monoclinic yttrium thorium carbide YTh2C6 in C2/c
functional: r2SCAN
bulk modulus K: 112 GPa

NiSi in I4/mmm
functional: r2SCAN
calculated band gap Eg: 0.00 eV
lab value: NiSi (Pnma): band gap 0 eV (metallic, no gap)

hexagonal niobium cobalt boride Nb14CoB30 in P6/mmm
functional: r2SCAN
formation enthalpy: -0.70 eV per atom

chalcopyrite CuBSe2 in I-42d, As on Se's site
functional: r²SCAN, against HSE06's band edges
dopant acceptor level above the VBM: 0.80 eV
energy separation between the deepest defect level and the nearest band edge: 0.80 eV

Na2InGaTe4 in I-42m
functional: HSE06
calculated minimum direct energy gap: 1.25 eV
calculated SOC-corrected band gap: 0.99 eV

hexagonal intermetallic VIr3 in P63/mmc
functional: r2SCAN
formation enthalpy: -0.56 eV per atom

trigonal Sb14Te3 in P-3m1
functional: r²SCAN+D4
shear modulus: 14 GPa
Young's modulus: 33 GPa

KTlTa2Te2O12 in Imm2, (103) surface
functional: r2SCAN
remark: may be polar
surface energy γ: 1.24 J m⁻²